Relaxed structures from a DFT study of interstitial O near the interface of SiO2 on the polar faces of 4H-SiC

They can include metastable forms and reference structures, such as a clean host or a free molecule. Learned potentials proposed many of the starting structures, and made any amorphous part.

A periodic cell (C91H8O64Si120, charge +1, net moment 1 μB), relaxed in r2SCAN:
283
Lattice="11.0972 0 0 -0.4268 11.089 0 -0.8096 0.6209 25.9901" pbc="T T T"
C 4.061 4.634 0.477
C 4.928 1.633 0.613
C 3.174 7.624 0.595
C 10.85 0.102 0.728
C 7.963 1.034 0.695
C 1.882 2.379 0.72
C 7.033 3.885 0.74
C 0.968 5.295 0.69
C 6.164 6.859 0.665
C 8.282 9.018 0.673
C 5.305 9.81 0.748
C 2.317 10.556 0.72
C 10.009 3.044 0.75
C 9.186 6.058 0.78
C 0.184 8.283 0.772
Si 2.755 5.858 1.135
Si 3.622 2.898 1.196
Si 7.035 10.314 1.232
Si 1.456 0.656 1.339
Si 6.593 2.17 1.304
Si 0.597 3.572 1.346
Si 5.739 5.13 1.258
Si 7.853 7.32 1.327
Si 4.881 8.08 1.298
Si 1.896 8.816 1.307
Si 9.983 9.495 1.35
Si 4.032 11.038 1.319
Si 8.735 4.311 1.357
Si -0.225 6.586 1.411
Si 9.634 1.356 1.46
C 3.617 2.898 3.121
C 2.75 5.847 3.087
C 1.466 0.662 3.221
C 6.601 2.144 3.191
C 0.61 3.604 3.222
C 8.736 4.355 3.229
C 5.732 5.111 3.158
C 7.88 7.312 3.211
C 4.884 8.062 3.183
C 1.903 8.801 3.197
C 10.004 9.515 3.235
C 7.041 10.302 3.156
C 4.037 11.026 3.198
C 9.607 1.379 3.296
C -0.221 6.567 3.264
Si 6.176 0.42 3.812
Si 3.181 1.171 3.804
Si 8.309 2.63 3.846
Si 5.314 3.387 3.79
Si 2.327 4.135 3.766
Si 7.438 5.589 3.832
Si 4.449 6.335 3.795
Si 1.498 7.073 3.828
Si 6.593 8.567 3.812
Si 3.606 9.293 3.82
Si 0.213 1.891 3.891
Si 10.443 4.84 3.867
Si 9.582 7.802 3.871
Si 0.621 10.024 3.855
Si 8.728 10.747 3.873
C 6.18 0.407 5.701
C 3.185 1.164 5.698
C 8.322 2.632 5.72
C 5.32 3.379 5.683
C 2.318 4.148 5.658
C 7.443 5.59 5.729
C 4.457 6.333 5.707
C 1.493 7.074 5.729
C 6.593 8.559 5.718
C 3.607 9.276 5.707
C 0.209 1.894 5.773
C 10.441 4.848 5.752
C 9.587 7.804 5.756
C 0.627 10.028 5.756
C 8.729 10.751 5.76
Si 6.619 2.138 6.29
Si 3.582 2.92 6.259
Si 5.732 5.097 6.345
Si 4.037 10.99 6.299
Si 1.494 0.667 6.386
Si 9.589 1.392 6.372
Si 0.641 3.628 6.363
Si 8.731 4.356 6.361
Si 2.762 5.84 6.362
Si -0.213 6.574 6.363
Si 7.868 7.32 6.355
Si 4.888 8.055 6.356
Si 1.912 8.794 6.376
Si 10.017 9.529 6.389
Si 7.02 10.273 6.378
C 3.572 2.928 8.096
C 6.617 2.125 8.161
C 8.729 4.348 8.246
C 5.728 5.096 8.242
C -0.21 6.581 8.243
C 7.864 7.327 8.235
C 4.042 10.984 8.179
C 1.497 0.673 8.288
C 9.582 1.39 8.253
C 0.651 3.627 8.251
C 2.763 5.836 8.271
C 4.891 8.059 8.26
C 1.918 8.801 8.274
C 10.018 9.537 8.277
C 7.018 10.278 8.28
Si 4.87 1.662 8.524
Si 6.988 3.834 8.842
Si 9.166 6.105 8.832
Si 7.872 0.918 8.911
Si 1.947 2.408 8.914
Si 10.049 3.104 8.855
Si 4.03 4.575 8.906
Si 1.059 5.343 8.913
Si 6.166 6.818 8.894
Si 3.194 7.557 8.918
Si 0.208 8.301 8.903
Si 8.303 9.042 8.906
Si 5.31 9.787 8.913
Si 2.359 10.531 8.913
Si -0.648 11.268 8.912
O 4.558 1.929 10.053
C 10.061 3.092 10.722
C 6.977 3.812 10.71
C 9.162 6.11 10.684
C 7.877 0.927 10.842
C 1.055 5.343 10.827
C 6.167 6.815 10.795
C 3.197 7.559 10.83
C 0.202 8.298 10.795
C 8.299 9.044 10.804
C 5.306 9.788 10.838
C 2.363 10.534 10.819
C -0.649 11.276 10.808
C 1.94 2.421 10.858
C 4.033 4.58 10.852
Si 8.729 4.345 11.129
Si 1.496 0.686 11.433
C 4.901 1.636 11.378
Si 5.764 5.074 11.418
Si -0.255 6.563 11.412
Si 7.881 7.295 11.404
Si 1.905 8.801 11.438
Si 10.019 9.546 11.412
Si 9.6 1.425 11.473
Si 0.613 3.624 11.481
Si 2.765 5.837 11.481
Si 4.902 8.051 11.482
Si 7.02 10.28 11.46
Si 6.675 2.171 11.624
Si 4.022 10.932 11.645
Si 3.572 2.937 11.708
C 8.742 4.323 12.857
C 1.497 0.68 13.296
C 5.819 5.067 13.307
C -0.281 6.538 13.312
C 7.906 7.266 13.3
C 1.884 8.797 13.316
C 10.023 9.558 13.281
C 0.566 3.631 13.435
C 2.778 5.858 13.393
C 4.92 8.044 13.429
C 7.026 10.274 13.351
C 9.599 1.448 13.454
C 6.666 2.175 13.534
C 4.02 10.937 13.533
C 3.554 2.959 13.64
Si 7.645 5.436 13.832
Si 10.203 4.803 13.877
Si 1.42 7.079 13.927
Si 9.598 7.817 13.873
Si 0.622 10.047 13.916
Si 0.236 1.876 14.022
Si 8.389 2.887 13.97
Si 4.55 6.292 13.961
Si 6.663 8.518 13.988
Si 8.737 10.774 13.959
Si 6.186 0.404 14.057
Si 3.165 1.144 14.058
Si 5.36 3.422 14.072
Si 2.218 4.219 14.137
Si 3.553 9.189 14.106
C 8.757 4.437 15.189
H 1.256 7.157 15.373
O 9.536 7.947 15.503
O 4.768 6.17 15.592
O 6.985 8.556 15.619
O 0.652 10.21 15.563
O 8.733 10.513 15.589
O 2.947 0.999 15.678
O 0.429 1.664 15.681
O 5.562 3.662 15.689
O 1.888 4.541 15.726
O 3.301 8.892 15.703
O 5.642 11.454 15.664
Si 8.48 9.003 16.164
Si 1.505 0.536 16.276
H 8.751 4.499 16.273
Si 5.161 4.945 16.595
H 10.412 1.809 17.133
Si 6.227 0.731 17.215
Si 2.349 5.142 17.166
O 2.402 6.755 17.183
Si 3.065 8.236 17.181
O 7.453 1.774 17.331
O 3.833 4.564 17.431
O 6.224 5.339 17.737
O 8.727 8.953 17.733
O 4.889 1.456 17.786
O 4.539 8.166 17.826
O 1.182 11.51 17.874
O 10.019 1.562 17.982
O 6.081 10.401 17.958
O 2.095 9.129 18.117
Si 8.598 2.167 18.403
O 1.464 4.566 18.388
O 8.69 3.79 18.528
O 8.929 6.486 18.727
Si 5.558 9.054 18.699
Si 8.369 7.988 18.978
Si 1.457 10.337 18.986
O 6.76 8.059 19.111
Si 4.55 2.212 19.184
O 2.984 2.586 19.308
Si 5.864 5.05 19.333
O 5.473 3.489 19.451
Si 8.689 5.081 19.51
Si 1.87 3.677 19.696
O 0.036 10.012 19.665
O 8.146 1.46 19.788
H 4.812 5.926 19.838
O 4.793 9.529 20.025
O 0.524 2.964 20.249
O 7.226 5.227 20.192
O 2.468 10.692 20.222
O 4.962 1.153 20.326
O 9.028 8.593 20.31
O 9.81 4.867 20.646
Si 4.027 10.762 20.709
Si 10.071 9.703 20.838
O 2.429 4.634 20.91
Si 8.654 1.176 21.288
Si -0.529 3.602 21.318
O 9.244 11.002 21.33
O 9.491 2.492 21.748
O 1.045 6.707 21.741
O -0.236 9.046 22.091
O 7.337 0.929 22.216
Si 1.635 5.257 22.182
O 4.499 10.661 22.257
O 0.39 4.237 22.521
Si 0.188 7.646 22.744
Si 5.615 11.521 23.071
O 9.954 6.804 23.179
O 2.516 5.54 23.513
O 5.228 1.58 23.833
O 1.133 7.915 24.04
O 8.823 4.461 24.074
O 4.086 3.703 24.189
O 3.939 8.176 24.24
O 6.685 8.24 24.246
O 2.615 1.581 24.332
O 9.776 2.031 24.297
O 5.086 5.983 24.286
O 2.393 10.112 24.302
O 8.709 10.369 24.303
O 6.157 10.651 24.31
O -0.001 11.227 24.299
Si 9.583 5.876 24.436
Si 3.677 5.182 24.581
Si 4.063 2.209 24.719
Si 2.444 8.557 24.733
Si 5.327 7.509 24.783
Si 7.32 9.663 24.807
Si 1.499 11.313 24.863
Si 9.634 11.618 24.852
Si 8.799 3.118 25.011
O 7.452 2.128 25.293
O -0.103 5.671 25.261
O 8.55 6.766 25.332
H 0.989 3.011 25.615
H 6.258 4.498 25.635
H 4.466 10.436 25.645
H -0.65 8.854 25.667

A periodic cell (C91H8O64Si120, charge -1, net moment 1 μB), relaxed in r2SCAN:
283
Lattice="11.0972 0 0 -0.4268 11.089 0 -0.8096 0.6209 25.9901" pbc="T T T"
C 4.059 4.625 0.496
C 4.928 1.625 0.633
C 3.169 7.615 0.614
C 10.846 0.1 0.747
C 7.957 1.03 0.717
C 1.882 2.372 0.743
C 0.969 5.292 0.714
C 6.157 6.852 0.686
C 8.274 9.015 0.686
C 2.314 10.55 0.742
C 10.01 3.042 0.768
C 7.031 3.881 0.761
C 9.18 6.056 0.804
C 0.179 8.277 0.785
C 5.301 9.804 0.768
Si 3.621 2.887 1.227
Si 2.751 5.844 1.163
Si 6.594 2.165 1.332
Si 5.737 5.12 1.286
Si 7.851 7.31 1.345
Si 4.876 8.074 1.324
Si 1.891 8.806 1.33
Si 7.031 10.309 1.259
Si 1.456 0.651 1.368
Si 0.601 3.57 1.369
Si 8.734 4.307 1.382
Si -0.228 6.575 1.427
Si 9.98 9.488 1.366
Si 4.031 11.031 1.351
Si 9.627 1.354 1.481
C 2.747 5.834 3.112
C 1.462 0.657 3.243
C 6.593 2.141 3.213
C 3.615 2.887 3.15
C 0.612 3.602 3.241
C 5.726 5.101 3.181
C 7.872 7.308 3.224
C 4.877 8.057 3.203
C 1.901 8.792 3.211
C 9.995 9.509 3.242
C 7.034 10.299 3.175
C 4.033 11.023 3.225
C 9.595 1.378 3.311
C 8.732 4.346 3.251
C -0.225 6.562 3.277
Si 6.174 0.419 3.846
Si 3.179 1.162 3.85
Si 5.311 3.374 3.828
Si 2.331 4.118 3.808
Si 4.445 6.327 3.819
Si 1.493 7.064 3.848
Si 6.589 8.56 3.832
Si 0.201 1.89 3.905
Si 8.294 2.623 3.884
Si 10.441 4.835 3.888
Si 7.435 5.583 3.851
Si 9.578 7.793 3.884
Si 3.602 9.289 3.852
Si 0.615 10.01 3.867
Si 8.725 10.741 3.89
C 6.183 0.409 5.725
C 5.316 3.368 5.72
C 2.329 4.121 5.71
C 7.436 5.585 5.741
C 4.451 6.326 5.721
C 1.491 7.067 5.742
C 6.589 8.555 5.73
C 3.606 9.279 5.733
C 0.614 10.009 5.747
C 3.177 1.147 5.75
C 0.184 1.899 5.767
C 8.29 2.626 5.761
C 10.437 4.844 5.764
C 9.579 7.796 5.763
C 8.726 10.747 5.769
Si 3.605 2.881 6.335
Si 1.444 0.653 6.382
Si 9.572 1.393 6.387
Si 6.581 2.125 6.382
Si 0.632 3.619 6.388
Si 8.724 4.353 6.377
Si 5.725 5.094 6.363
Si 2.757 5.834 6.384
Si -0.217 6.572 6.376
Si 7.862 7.316 6.365
Si 4.881 8.051 6.37
Si 1.908 8.798 6.399
Si 10.01 9.52 6.397
Si 7.019 10.27 6.395
Si 4.061 10.993 6.368
C 1.341 0.639 8.211
C 3.621 3.008 8.181
C 5.734 5.101 8.249
C 7.86 7.32 8.241
C 4.142 10.924 8.203
C 9.548 1.396 8.261
C 6.573 2.121 8.262
C 0.634 3.627 8.263
C 8.726 4.356 8.255
C 2.751 5.853 8.285
C -0.212 6.585 8.252
C 4.896 8.027 8.265
C 1.915 8.827 8.284
C 9.997 9.511 8.281
C 7.039 10.265 8.288
Si 9.165 6.111 8.834
Si 7.86 0.917 8.922
Si 10.037 3.107 8.86
Si 6.99 3.84 8.852
Si 4.037 4.641 8.936
Si 1.045 5.339 8.917
Si 6.168 6.813 8.894
Si 3.18 7.588 8.916
Si 0.215 8.314 8.901
Si 8.302 9.03 8.907
Si 5.339 9.743 8.902
Si 2.364 10.656 8.9
Si 10.389 11.249 8.891
Si 4.865 1.591 8.974
Si 1.9 2.35 8.956
O 3.223 1.311 9.371
C 10.038 3.108 10.729
C 6.991 3.855 10.71
C 9.162 6.127 10.687
C 7.888 0.925 10.842
C 4.036 4.615 10.839
C 1.042 5.361 10.836
C 6.167 6.827 10.796
C 3.192 7.573 10.831
C 0.194 8.308 10.799
C 8.298 9.045 10.807
C 5.317 9.779 10.825
C 2.327 10.526 10.835
C -0.673 11.278 10.801
C 4.963 1.67 10.95
C 1.843 2.47 10.906
Si 8.73 4.365 11.126
Si 1.464 0.697 11.429
Si 5.771 5.092 11.407
Si -0.259 6.58 11.406
Si 7.881 7.304 11.4
Si 1.897 8.807 11.429
Si 10.015 9.553 11.404
Si 7.021 10.282 11.447
Si 9.593 1.43 11.46
Si 6.643 2.175 11.506
Si 3.598 2.897 11.517
Si 0.573 3.656 11.507
Si 2.758 5.85 11.465
Si 4.901 8.064 11.468
Si 4.038 11.009 11.496
C 8.74 4.352 12.856
C 1.471 0.687 13.296
C 5.813 5.086 13.294
C -0.288 6.551 13.316
C 7.898 7.281 13.302
C 1.877 8.803 13.314
C 10.015 9.57 13.283
C 7.022 10.287 13.344
C 6.643 2.189 13.442
C 2.78 5.866 13.379
C 4.918 8.06 13.422
C 4.025 10.984 13.428
C 9.587 1.464 13.454
C 3.584 2.93 13.494
C 0.549 3.652 13.464
Si 7.633 5.451 13.823
Si 8.365 2.895 13.922
Si 10.189 4.817 13.89
Si 4.55 6.306 13.94
Si 1.418 7.082 13.914
Si 9.594 7.829 13.864
Si 0.617 10.054 13.906
Si 8.73 10.79 13.945
Si 6.174 0.434 13.987
Si 3.165 1.153 13.981
Si 0.223 1.888 14.02
Si 5.35 3.418 13.992
Si 6.659 8.536 13.977
Si 3.557 9.224 14.046
Si 2.247 4.203 14.066
C 8.717 4.437 15.183
H 1.26 7.147 15.363
O 9.535 7.959 15.5
O 6.057 0.416 15.609
O 2.961 1.03 15.619
O 5.506 3.635 15.63
O 4.781 6.174 15.578
O 6.982 8.574 15.618
O 0.669 10.214 15.56
O 8.73 10.533 15.584
O 0.427 1.667 15.689
O 2.01 4.487 15.692
O 3.327 8.947 15.671
Si 8.481 9.021 16.144
Si 1.532 0.55 16.238
H 8.694 4.486 16.268
Si 5.184 4.928 16.544
H 10.4 1.741 17.103
Si 2.403 5.142 17.123
O 2.436 6.758 17.131
Si 3.08 8.251 17.125
Si 6.22 0.749 17.16
O 7.443 1.791 17.325
O 3.886 4.59 17.454
O 6.277 5.296 17.677
O 8.746 8.97 17.717
O 4.884 1.46 17.762
O 4.545 8.18 17.8
O 1.225 11.514 17.845
O 6.08 10.416 17.901
O 10.012 1.535 17.967
O 2.1 9.115 18.088
O 1.499 4.585 18.348
Si 8.602 2.158 18.389
O 8.72 3.779 18.53
O 8.947 6.489 18.708
Si 5.574 9.069 18.653
Si 8.386 7.995 18.947
Si 1.479 10.335 18.951
O 6.775 8.07 19.069
Si 4.559 2.219 19.159
O 2.996 2.603 19.298
Si 5.883 5.045 19.269
O 5.493 3.487 19.433
Si 8.701 5.083 19.492
Si 1.883 3.704 19.666
O 0.062 10.02 19.655
O 8.15 1.456 19.78
H 4.835 5.937 19.755
O 4.836 9.548 19.996
O 0.528 2.996 20.209
O 7.23 5.236 20.152
O 2.497 10.681 20.188
O 4.971 1.163 20.305
O 9.045 8.593 20.284
O 9.806 4.877 20.647
Si 4.052 10.767 20.684
Si 10.089 9.699 20.821
O 2.435 4.653 20.891
Si 8.663 1.172 21.28
Si -0.519 3.607 21.299
O 9.251 10.995 21.312
O 9.514 2.484 21.727
O 1.045 6.702 21.749
O -0.233 9.032 22.078
O 7.346 0.934 22.212
Si 1.647 5.255 22.182
O 4.516 10.668 22.233
O 0.406 4.224 22.503
Si 0.188 7.64 22.756
Si 5.621 11.525 23.072
O 9.957 6.797 23.194
O 2.526 5.524 23.512
O 5.22 1.576 23.829
O 1.137 7.913 24.043
O 8.835 4.452 24.082
O 4.086 3.695 24.207
O 2.619 1.57 24.349
O 9.768 2.025 24.305
O 5.078 5.98 24.3
O 3.934 8.171 24.255
O 6.671 8.242 24.261
O 2.384 10.106 24.32
O 8.705 10.369 24.317
O 6.159 10.649 24.304
O -0.003 11.228 24.318
Si 9.585 5.872 24.463
Si 3.674 5.173 24.607
Si 4.066 2.201 24.745
Si 5.319 7.504 24.811
Si 2.441 8.552 24.76
Si 7.314 9.662 24.828
Si 1.496 11.308 24.894
Si 9.631 11.617 24.878
Si 8.798 3.115 25.034
O 7.447 2.131 25.306
O -0.096 5.665 25.27
O 8.536 6.751 25.342
H 0.993 3.004 25.638
H 6.256 4.494 25.657
H -0.653 8.85 25.681
H 4.458 10.434 25.666

A periodic cell (C91H8O64Si120, net moment 2 μB), relaxed in r2SCAN:
283
Lattice="11.0972 0 0 -0.4268 11.089 0 -0.8096 0.6209 25.9901" pbc="T T T"
C 4.053 4.631 0.494
C 4.922 1.631 0.632
C 3.164 7.621 0.614
C 10.841 0.106 0.747
C 7.951 1.036 0.717
C 1.877 2.378 0.742
C 0.963 5.298 0.713
C 6.151 6.859 0.686
C 8.267 9.021 0.688
C 2.308 10.555 0.742
C 10.003 3.047 0.769
C 7.025 3.887 0.762
C 9.175 6.062 0.802
C 0.174 8.284 0.787
C 5.294 9.811 0.77
Si 3.616 2.894 1.218
Si 2.746 5.85 1.156
Si 6.588 2.171 1.328
Si 5.731 5.127 1.281
Si 7.845 7.316 1.341
Si 4.87 8.08 1.32
Si 1.887 8.812 1.325
Si 7.025 10.315 1.254
Si 4.024 11.038 1.346
Si 1.449 0.656 1.362
Si 0.596 3.575 1.365
Si 8.729 4.313 1.377
Si -0.234 6.581 1.422
Si 9.973 9.493 1.362
Si 9.622 1.359 1.477
C 3.61 2.894 3.148
C 2.742 5.84 3.112
C 1.455 0.663 3.242
C 6.587 2.147 3.215
C 0.607 3.606 3.242
C 5.721 5.109 3.182
C 7.866 7.314 3.225
C 4.871 8.065 3.205
C 1.895 8.798 3.212
C 9.988 9.514 3.243
C 7.026 10.305 3.177
C 4.026 11.031 3.227
C 9.589 1.382 3.312
C 8.726 4.352 3.251
C -0.23 6.567 3.276
Si 6.167 0.427 3.84
Si 3.17 1.173 3.837
Si 5.305 3.383 3.821
Si 2.327 4.124 3.801
Si 7.43 5.59 3.846
Si 4.44 6.335 3.814
Si 1.487 7.067 3.841
Si 6.583 8.567 3.828
Si 3.595 9.297 3.845
Si 0.195 1.895 3.9
Si 8.29 2.629 3.877
Si 10.436 4.84 3.881
Si 9.572 7.798 3.879
Si 0.607 10.015 3.86
Si 8.717 10.746 3.887
C 6.17 0.418 5.733
C 3.162 1.165 5.746
C 5.312 3.378 5.72
C 2.327 4.127 5.713
C 7.433 5.591 5.741
C 4.447 6.338 5.724
C 1.486 7.069 5.739
C 6.582 8.562 5.733
C 3.596 9.292 5.74
C 0.606 10.012 5.747
C 0.179 1.901 5.768
C 8.287 2.631 5.759
C 10.434 4.846 5.761
C 9.574 7.799 5.762
C 8.715 10.751 5.771
Si 3.608 2.895 6.332
Si 4.033 11.022 6.334
Si 1.435 0.653 6.375
Si 9.565 1.395 6.381
Si 6.58 2.137 6.369
Si 0.628 3.622 6.38
Si 8.721 4.358 6.371
Si 5.723 5.106 6.358
Si 2.754 5.841 6.378
Si -0.224 6.573 6.37
Si 7.857 7.322 6.362
Si 4.877 8.063 6.368
Si 1.895 8.795 6.387
Si 9.999 9.522 6.393
Si 7.008 10.275 6.393
C 1.345 0.632 8.217
C 3.612 3.013 8.194
C 5.731 5.112 8.25
C -0.216 6.579 8.248
C 7.856 7.325 8.242
C 4.106 10.919 8.196
C 9.545 1.397 8.258
C 6.581 2.134 8.257
C 0.638 3.62 8.259
C 8.729 4.357 8.251
C 2.749 5.853 8.281
C 4.884 8.051 8.27
C 1.897 8.804 8.279
C 9.989 9.514 8.28
C 7.018 10.277 8.293
Si 9.162 6.112 8.834
Si 7.866 0.922 8.93
Si 1.916 2.344 8.911
Si 10.039 3.105 8.856
Si 6.999 3.861 8.854
Si 4.041 4.657 8.944
Si 1.046 5.336 8.914
Si 6.169 6.826 8.901
Si 3.175 7.581 8.925
Si 0.195 8.301 8.904
Si 8.294 9.033 8.912
Si 2.303 10.579 8.907
Si 10.381 11.25 8.894
Si 4.915 1.668 9.004
Si 5.34 9.748 8.95
O 3.313 1.194 9.319
C 10.055 3.098 10.723
C 7.002 3.856 10.709
C 9.167 6.123 10.687
C 7.894 0.925 10.846
C 4.046 4.617 10.842
C 1.054 5.348 10.83
C 6.171 6.83 10.8
C 3.196 7.567 10.834
C 0.195 8.297 10.8
C 8.299 9.045 10.809
C 5.32 9.78 10.844
C 2.328 10.501 10.836
C -0.668 11.272 10.8
C 1.899 2.427 10.861
C 4.976 1.679 10.953
Si 8.744 4.361 11.126
Si 1.472 0.675 11.427
Si 5.782 5.094 11.414
Si -0.254 6.567 11.411
Si 7.887 7.301 11.407
Si 1.896 8.786 11.442
Si 10.018 9.546 11.41
Si 9.602 1.426 11.467
Si 6.661 2.18 11.519
Si 3.62 2.902 11.528
Si 0.601 3.635 11.479
Si 2.765 5.845 11.473
Si 4.904 8.058 11.484
Si 7.031 10.283 11.462
Si 4.038 11.006 11.507
C 8.75 4.342 12.853
C 1.482 0.679 13.287
C 5.825 5.082 13.297
C -0.278 6.541 13.316
C 7.907 7.275 13.305
C 1.883 8.795 13.319
C 10.023 9.562 13.283
C 6.654 2.185 13.445
C 0.571 3.633 13.435
C 2.789 5.861 13.38
C 4.925 8.056 13.427
C 7.03 10.282 13.35
C 4.031 10.981 13.426
C 9.598 1.457 13.452
C 3.596 2.925 13.491
Si 7.648 5.443 13.826
Si 8.379 2.887 13.927
Si 10.207 4.803 13.879
Si 4.56 6.3 13.948
Si 1.426 7.073 13.921
Si 9.603 7.821 13.869
Si 0.623 10.048 13.909
Si 6.181 0.429 13.996
Si 3.172 1.148 13.984
Si 0.235 1.878 14.016
Si 5.363 3.415 13.999
Si 6.669 8.53 13.985
Si 8.739 10.783 13.952
Si 2.256 4.197 14.067
Si 3.562 9.218 14.056
C 8.74 4.424 15.181
H 1.262 7.141 15.368
O 9.544 7.953 15.502
O 6.054 0.413 15.611
O 2.965 1.027 15.616
O 5.516 3.633 15.631
O 4.79 6.168 15.58
O 6.993 8.568 15.62
O 0.674 10.216 15.557
O 8.741 10.525 15.586
O 0.438 1.667 15.679
O 2.002 4.482 15.684
O 3.33 8.942 15.673
Si 1.538 0.549 16.244
Si 8.491 9.014 16.154
H 8.724 4.472 16.267
Si 5.186 4.923 16.553
H 10.406 1.755 17.114
Si 2.399 5.134 17.123
O 2.439 6.751 17.121
Si 3.081 8.245 17.133
Si 6.222 0.744 17.168
O 7.449 1.784 17.319
O 3.881 4.577 17.442
O 6.275 5.293 17.683
O 8.754 8.964 17.723
O 4.886 1.455 17.765
O 4.545 8.175 17.802
O 1.229 11.51 17.845
O 6.084 10.406 17.896
O 10.013 1.531 17.97
O 2.094 9.109 18.085
O 1.494 4.576 18.344
Si 8.601 2.155 18.391
O 8.718 3.777 18.523
O 8.949 6.483 18.706
Si 5.577 9.063 18.656
Si 8.389 7.988 18.954
Si 1.477 10.329 18.956
O 6.778 8.063 19.067
Si 4.559 2.215 19.164
O 2.996 2.601 19.296
Si 5.886 5.04 19.279
O 5.494 3.483 19.432
Si 8.704 5.079 19.491
Si 1.881 3.699 19.667
O 0.058 10.019 19.653
O 8.145 1.455 19.78
H 4.835 5.932 19.76
O 4.84 9.547 19.997
O 0.529 2.988 20.21
O 7.235 5.231 20.156
O 2.497 10.671 20.189
O 4.968 1.159 20.309
O 9.047 8.586 20.29
O 9.811 4.871 20.643
Si 4.051 10.762 20.686
Si 10.087 9.698 20.822
O 2.43 4.654 20.887
Si 8.659 1.17 21.279
Si -0.518 3.602 21.299
O 9.247 10.993 21.31
O 9.511 2.481 21.728
O 1.042 6.704 21.748
O -0.231 9.038 22.081
O 7.344 0.932 22.214
Si 1.643 5.255 22.177
O 4.514 10.661 22.237
O 0.405 4.223 22.503
Si 0.185 7.642 22.754
Si 5.617 11.524 23.071
O 9.953 6.802 23.193
O 2.523 5.526 23.509
O 5.215 1.576 23.827
O 1.132 7.914 24.046
O 8.825 4.46 24.085
O 4.089 3.7 24.21
O 9.761 2.031 24.306
O 5.076 5.986 24.302
O 3.929 8.177 24.256
O 6.669 8.245 24.263
O 2.381 10.112 24.321
O 8.701 10.372 24.32
O 6.154 10.655 24.31
O -0.009 11.234 24.319
O 2.612 1.579 24.351
Si 9.58 5.878 24.46
Si 3.671 5.178 24.6
Si 4.063 2.205 24.739
Si 5.315 7.51 24.808
Si 2.435 8.557 24.756
Si 7.31 9.667 24.826
Si 1.491 11.314 24.889
Si 9.625 11.623 24.874
Si 8.79 3.121 25.031
O 7.438 2.138 25.308
O -0.103 5.665 25.272
O 8.536 6.761 25.343
H 0.987 3.01 25.637
H 6.248 4.499 25.657
H -0.658 8.856 25.682
H 4.451 10.441 25.667
